First-principles data

Ba2AcNbO6 in R-3 was studied in r2SCAN, where its calculated smallest same-k valence-to-conduction gap with SOC equals 3.64 eV.
C4H9Cl2N3Pt in C2/c, #15 was studied in r2SCAN+rVV10, where its calculated smallest same-k valence-to-conduction gap with SOC equals 3.03 eV.